GeSiC2 (space group R3m, #160), 4 GPa by PBE+D3(BJ) => change in cell volume -24.51 %
Bh-ordered CoPt, 8 GPa by DFT-PBEsol => change in cell volume -2.889 %